First-principles data

MgCN2 (space group P63/mmc) by SevenNet-l3i5 (machine-learned potential) -> volume 11.2 Å³/atom
MgSc2Pd3 (space group P4/mmm) by AM05 -> volume 16.9 Å³/atom
RhNiCd2 (space group P4/mmm) by r2SCAN -> volume 15.5 Å³/atom
PbSi3Ge4 (space group R3m) by PBEsol -> density of states within about 0.2 eV of the Fermi level 0.159 states/eV per atom, shear modulus (Hill average) 32.31 GPa, Young's modulus (Hill average) 82.92 GPa, elastic constant C11 110.3 GPa, elastic constant C12 42.52 GPa, elastic constant C13 37.58 GPa
In2Al4AsSb5 (space group P3m1) by r2SCAN -> volume 30.1 Å³/atom
Cd4SeS2Te (space group Cm) by PBEsol (remark: doubtful: the gap is so narrow that the bands may be inverted) -> mean electron mass 0.06 m_e
Cu6TaVS8 (space group P-4m2) by r2SCAN -> volume 20.1 Å³/atom
YSbO3 (space group R3m) by PET-OMat-S (machine-learned potential) -> shear modulus (Hill average) 23.61 GPa, Young's modulus (Hill average) 63.15 GPa, elastic constant C11 135.7 GPa, elastic constant C12 79.47 GPa, elastic constant C13 36.23 GPa, elastic constant C33 67.66 GPa